Simulation summary

1. BaBeSi (space group P6_3/mmc), (10-13) surface plane: DFT-PBE surface energy 0.7 J/m^2
2. Ca2Sc2Ru3H2 (space group I4/mmm), (001) surface plane: DFT (r2SCAN) surface energy 0.3 J/m^2
3. AcPdP (space group P6_3/mmc), (0001) surface plane: DFT (r2SCAN) surface energy 1.4 J/m^2
4. CaTa6Ru3 (space group P4/mmm), (001) surface plane: DFT (r2SCAN) surface energy 1.2 J/m^2
5. BN (space group P63/mmc), (0001) surface: r2SCAN+rVV10 surface energy 0.2 J/m^2
6. RaNiSi (space group Pnma), (100) surface, no spin: DFT (r2SCAN) surface energy 0.7 J/m^2
7. LaCuS2 (space group P2_1/c), (111) surface plane: r2SCAN+rVV10 surface energy 0.8 J/m^2
8. Mg2Ga (space group P-62c), (0001) surface plane: DFT (r2SCAN) surface energy 0.8 J/m^2